{"formula": "Na2ZrAs2", "sg": "I41/acd", "case": "no spin", "xc": "r²SCAN+rVV10", "computed bandgap [eV]": 1.0}
{"formula": "MgPb2F6", "sg": "P-3, #147", "xc": "G0W0 with spin-orbit coupling", "computed bandgap [eV]": 7.0}
{"formula": "PtK2SbAs", "sg": "P2_1, #4", "xc": "HSE06", "computed bandgap [eV]": 1.0}
{"formula": "SnNH", "sg": "P2_13, #198", "xc": "HSE06", "computed bandgap [eV]": 2.3}